Simulation summary

At the r²SCAN level, In₃Ga₈Al₃ (Immm) (remark: metallic, and in good metals electrons carry most of the heat) shows a B/G of 4.39, a longitudinal elastic wave velocity (v_l) of 3.53 km s⁻¹, a transverse sound velocity of 1.47 km s⁻¹, an average elastic wave velocity v_m of 1.67 km s⁻¹, a θ_D of 184 K and a minimum lattice thermal conductivity κ_min of 0.50 W m-1 K-1.
According to r²SCAN, TlHP2O7 (P21/c) has an E_above_hull of 0.0 meV/atom, a cohesive energy of the solid of 4.66 eV per atom, a density ρ of 4.43 g/cm³ and an E_form (SOC) of -1.822 eV per atom.
According to r²SCAN, SrMg₄Rh₂ (P4₂/mnm) has a L* of 83, an a* value of 0.00, a b* (CIELAB color) of 4 and a chroma C* of 4.
According to r²SCAN, Mn₄FeRh₅ (P4/mmm) has a bare intraband plasma frequency ħω_p of 4.78 eV, a lowest bare plasma energy over all polarisations of 4.44 eV, a lowest-energy plasmon of 8.91 eV, a −Re(ε)/Im(ε) at a wavelength of 633 nm of 0.06, an absorptance averaged over the solar spectrum in the opaque limit of 40 % and a T_vis of a 10 nm film of 21 %.
According to r²SCAN, BaRuAl₄ (Pmma) has a volume per atom of 21.8 Å3/atom.
At the r2SCAN+rVV10 level, CuMo₆Te₆ (C2/m) shows a 5p orbital population per Te atom (occupied states) of 4.3 and an occupied Te 5p band centre relative to E_F of -2.95 eV.
At the r²SCAN level, MgZr₂Ir₂ (Immm) shows an interband contribution to ε_2 at 3 eV of 16 and an interband contribution to ε_2 at 5 eV of 11.
At the r²SCAN level, KY₂Ti₂O₅S₂ (P4/mmm) shows a plasma energy ħω_p of 1.36 eV, a r.m.s. Fermi speed of 2.47 ×10⁵ m/s, a ρλ of 66.8 ×10⁻¹⁶ Ω m², a minimum unscreened plasma frequency of 0.02 eV, a largest principal value of ω_p of 1.67 eV and a product of resistivity and electron mean free path along the most favourable axis of 44.5 ×10⁻¹⁶ Ω m².